Within r2SCAN+SOC, orthorhombic Mo₄Cu₃Pt (space group Cmm2) (on the lattice of Mo4Ir3Pt) is found to have a density of states within about 0.2 eV of the Fermi level of 0.625 states/eV per atom. tetragonal Hf₄AlPb (space group I422) was studied in r2SCAN, where its density of states within about 0.2 eV of the Fermi level equals 0.553 states/eV per atom. orthorhombic Sc₃GeSe₂ (space group Immm) was studied in rSCAN, where its density of states within about 0.2 eV of the Fermi level equals 0.327 states/eV per atom. Within mBEEF, monoclinic CaInGe (space group C2/m) is found to have a density of states within about 0.2 eV of the Fermi level of 0.267 states/eV per atom. TiW3B4 (space group Pmm2) was studied in LAK, where its density of states within about 0.2 eV of the Fermi level equals 0.314 states/eV per atom. Within PBEsol, rock salt titanium nitride (+1% biaxial strain in the (111) plane) is found to have a density of states within about 0.2 eV of the Fermi level of 0.412 states/eV per atom, a mean Fermi velocity of 7.125 10⁵ m/s, an energy relative to the unstrained cell of 3.148 meV/atom and a mean in-plane stress, positive in tension of 5.687 GPa. cubic GdRu₂ (space group Fd3̄m) was studied in PBEsol+SOC (remark: not the ground state), where its density of states within about 0.2 eV of the Fermi level equals 1.198 states/eV per atom, its largest spin moment on one atom equals 6.749 μB and its largest orbital moment on one atom, in size equals 0.031 μB. Within r2SCAN+D3(BJ), orthorhombic Ga₄NAs₃ (space group Amm2) is found to have a density of states within about 0.2 eV of the Fermi level of 0.097 states/eV per atom.